Within RPBE, neutral Ni on the Cu site in Ni2CuAl3 (Cmmm) (periodic cell with 24 atoms) is found to have a mean density of states in a window of roughly ±0.4 eV centred on EF of 0.336 states/eV per atom. Within r²SCAN, WMo4C5 (Amm2) is found to have a mean density of states in a window of roughly ±0.4 eV centred on EF of 0.189 states/eV per atom. Within GGA-PBE, YCo2Au2As2 (Pm) is found to have a mean density of states in a window of roughly ±0.4 eV centred on EF of 0.732 states/eV per atom and a spin polarization ratio near the Fermi energy of -6.56 %. Within GGA-PBE, a B dopant on a C site (site 1 of 2) in Zr4C3N (R-3m) (with 16.7% boron) is found to have a mean density of states in a window of roughly ±0.4 eV centred on EF of 0.208 states/eV per atom. The neutral Se self-interstitial in NbWSe4 (P-6m2) (periodic cell with 54 atoms) was studied in r²SCAN, where its mean density of states in a window of roughly ±0.4 eV centred on EF equals 0.262 states/eV per atom. An Y dopant on a Hf site in C15 HfW2 (on 1 of 8 sublattice sites) was studied in LDA, where its mean density of states in a window of roughly ±0.4 eV centred on EF equals 0.531 states/eV per atom. Ca2AsP5 (Cm) was studied in r²SCAN, where its mean density of states in a window of roughly ±0.4 eV centred on EF equals 0.043 states/eV per atom and its CaAs3–CaP3 mixing energy (C2/m endmembers as reference) equals 25.36 meV per atom. An Al dopant on a Pb site in Pb2GeSi5 (Cmm2) (with 25% aluminum) was studied in GGA-PBEsol, where its mean density of states in a window of roughly ±0.4 eV centred on EF equals 0.199 states/eV per atom. A N dopant on a S site in PaSO (F-43m) (on 1 of 8 sublattice sites) was studied in r²SCAN+SOC, where its mean density of states in a window of roughly ±0.4 eV centred on EF equals 1.107 states/eV per atom. Within r²SCAN, a Bi dopant on a Si site (site 4 of 4) in Ti3IrSi4 (Pm) (with 25% bismuth) is found to have a mean density of states in a window of roughly ±0.4 eV centred on EF of 0.571 states/eV per atom. Pb on a lattice site in bct tin (I4/mmm) (with 3.12% lead) was studied in LDA, where its mean density of states in a window of roughly ±0.4 eV centred on EF equals 0.554 states/eV per atom. Within r²SCAN, a Bi dopant on an Ag site in anti-CdI2-type silver subfluoride (on 1 of 18 sublattice sites) is found to have a mean density of states in a window of roughly ±0.4 eV centred on EF of 0.148 states/eV per atom.